When the aqueous cleavage of the Si-O bond of Si(OSiH3)3-OSiH3 (a cluster model of SiO2) by HF with H3PO4 (3 further explicit waters, etchant at 1 mol/L, its parts already together, associative path) is calculated with r2SCAN-D4/SMD//B3LYP-D4 (remark: this method missed its lab check), the Δ‡G at 25 °C (greatest increase from the reactants or any preceding local minimum) is 64.5 kJ/mol and the log10 of the Eyring rate constant per bond (s⁻¹) at 25 °C and 1 M preassociated etchant is 1.5.
When the aqueous oxidation of the Si-H bond of Si(OSiH3)(SiH3)2-H (a cluster model of silicon's native oxide) by ClO⁻ (3 further explicit waters, etchant at 1 mol/L, multistep oxidation) is calculated with LC-ωPBE-D3(BJ)/SMD//B3LYP-D4 (remark: this method missed its lab check; only the oxidant's O transfer was searched, and its Cl transfer may be much faster), the Δ‡G at 25 °C (greatest increase from the reactants or any preceding local minimum) is 84.6 kJ/mol and the log₁₀(k_TST/s⁻¹) per bond (25 °C, [etchant] = 1 M) is -2.0.
When the aqueous cleavage of the Ge-Si bond of Ge(SiH3)(OH)2-SiH3 (a cluster model of SiGe) by HF (1 further explicit water, etchant at 1 mol/L, direct path with no adduct) is calculated with PBE0-D3(BJ)/SMD//B3LYP-D4 (remark: this method missed its lab check; ωB97M-V's barriers for Ge and SiGe are far above those from measured etch rates), the Δ‡G at 25 °C (greatest increase from the reactants or any preceding local minimum) is 186.9 kJ/mol and the log₁₀(k_TST/s⁻¹) per bond (25 °C, [etchant] = 1 M) is -19.9.
We ran ωB97M-V/SMD//B3LYP-D4 on Si-O scission by HF with HCl (aqueous, SiO2 modeled as the cluster Si(OSiH3)2(OH)-OH) (reactants plus 3 explicit H2O, preformed etchant complex conc. 1 M, associative mechanism, alt. to lowest path found) (remark: this method missed its lab check) and found that its Δ‡G at 25 °C (greatest increase from the reactants or any preceding local minimum) is 61.3 kJ/mol.
When Si–O bond cleavage in the low-k organosilicate cluster model Si(CH3)2(OH)–OSiH3 by HF with H3PO4 in aqueous solution (extra explicit H2O: 3, etchant: 1 mol/L, preassociated, mechanism: associative) is calculated with PBE0-D3(BJ)/SMD//B3LYP-D4 (remark: this method missed its lab check), the Δ‡G at 25 °C (greatest increase from the reactants or any preceding local minimum) is 71.5 kJ/mol and the log10 of the Eyring rate constant per bond (s⁻¹) at 25 °C and 1 M preassociated etchant is 0.3.
When the aqueous cleavage of the Si-H bond of SiH3-H by NH2O⁻ (3 further explicit waters, etchant at 1 mol/L, associative path) is calculated with r2SCAN-D4/SMD//B3LYP-D4 (remark: this method missed its lab check), the Δ‡G at 25 °C (greatest increase from the reactants or any preceding local minimum) is 57.2 kJ/mol and the log₁₀(k_TST/s⁻¹) per bond (25 °C, [etchant] = 1 M) is 2.8.
We ran r2SCAN-D4/SMD//B3LYP-D4 on aqueous-phase scission of the hafnium–oxygen bond in Hf(OH)3-OHf(OH)3 (a molecular model for HfO2) by the HF2⁻ ion (3 additional explicit H₂O, etchant at 1 mol L⁻¹, path starting with binding of the new group at the metal center) (remark: this method missed its lab check; the metal has fewer neighbors than in many solids, so may react far more easily than its film; the metal may hold too few waters; ωB97M-V's barriers on metals are below measured ones; forms with a further bridge, which can be much lower, were left out) and found that its Δ‡G at 25 °C (greatest increase from the reactants or any preceding local minimum) is 56.6 kJ/mol and its log₁₀(k_TST/s⁻¹) per bond (25 °C, [etchant] = 1 M) is 2.9.
We ran ωB97M-V/C-PCM//B3LYP-D4 on Si–Ge bond oxidation in Si(OH)3-GeH3 (SiGe cluster model) by aqueous H2SO5 (+3 explicit H2O, [preassociated etchant] = 1 M, stepwise oxidation) (remark: this method missed its lab check; ωB97M-V's barriers for Ge and SiGe are far above those from measured etch rates) and found that its Δ‡G at 25 °C (greatest increase from the reactants or any preceding local minimum) is 97.8 kJ/mol and its log10 of the Eyring rate constant per bond (s⁻¹) at 25 °C and 1 M preassociated etchant is -4.3.